DFT results

According to PBEsol+D3(BJ), the (001) surface of alpha-cristobalite GeO2 (P41212) (9.0 Å film) has an ionization potential (IP) of 8.03 eV.

At the r²SCAN level, a 2D sheet of WSeS (remark: doubtful) shows an ionization potential (IP) of 5.41 eV.

At the HSE06@PBE level, a (110) slab of HgTe (approximately 7 Å thick) shows an ionization potential (IP) of 5.35 eV.

According to HSE, wurtzite BP(10-10) surface (film 11.0 angstroms in thickness) has an ionization potential (IP) of 5.50 eV.

According to GGA-PBEsol, In₄NP₂As(11-20) surface (R3m) (film 10.1 angstroms in thickness) has an ionization potential (IP) of 5.09 eV.

At the HSE level, a 2D sheet of Sn₃SSe₅ (remark: doubtful) shows an ionization potential (IP) of 6.46 eV.

According to PBE+D3(BJ), a 2D sheet of BiSbTe₃ (R3m) (3L) (remark: doubtful) has an ionization potential (IP) of 4.68 eV.

At the GGA-PBEsol level, CdBe₄S₃Se₂(11-20) surface (R3m) (film 3.6 angstroms in thickness) shows an ionization potential (IP) of 6.36 eV.

At the LDA level, a 2D sheet of BeCl₂ (P-3m1) (2L) shows an ionization potential (IP) of 7.77 eV.

At the PBE+D3(BJ) level, a 2D sheet of As₄TeSe₅ (remark: doubtful) shows an ionization potential (IP) of 4.74 eV.

At the GGA-PBEsol level, InSb(001) surface (Pa-3) (film 7.9 angstroms in thickness) shows an ionization potential (IP) of 4.46 eV. In experiments on InSb (F-43m), the ionisation energy is 4.9 eV.

According to PW91, BiAlO₃(100) surface (C2/m) (film 11.8 angstroms in thickness) has an ionization potential (IP) of 5.96 eV.

According to GGA-PBEsol, the (11-20) surface of HgCdSTe (R3m) (4.4 Å film) has an ionization potential (IP) of 5.45 eV.

According to GGA-PBEsol, Si(110) surface (C2/m) (H-passivated thin film, t = 6.5 Å) has an ionization potential (IP) of 5.17 eV.

At the LDA level, a 2D sheet of GeCr₂SiTe₆ (R3) (1 ML) shows an ionization potential (IP) of 5.00 eV.

According to HSE, In₃PAsSb(100) surface (Imm2) (film 11.1 angstroms in thickness) has an ionization potential (IP) of 5.04 eV.

At the GGA-PBEsol level, a 2D sheet of Pt₄SSe₇ (remark: doubtful) shows an ionization potential (IP) of 5.74 eV.

According to PW91, tetragonal gamma-LiAlO₂(001) surface (film 6.3 angstroms in thickness) has an ionization potential (IP) of 6.42 eV.

At the PBEsol+D3(BJ) level, a 2D sheet of Sn₂AsPCl₂ (Pm) (1 ML) (remark: doubtful) shows an ionization potential (IP) of 5.67 eV.

According to LDA, a 2D sheet of Ga₃Se₂S has an ionization potential (IP) of 6.04 eV.

According to r²SCAN, zinc blende SiGe(110) surface (H-passivated thin film, t = 9.8 Å) has an ionization potential (IP) of 4.63 eV.

According to GGA-PBEsol, Ga₄AlAs₅(11-20) surface (Cm) (film 8.1 angstroms in thickness) has an ionization potential (IP) of 5.07 eV.

According to r²SCAN, MgZn₂Se₃(010) surface (Imm2) (film 6.1 angstroms in thickness) has an ionization potential (IP) of 6.39 eV.

According to HSE, a 2D sheet of BiSbSe₃ (C2/m) (2L) has an ionization potential (IP) of 5.73 eV.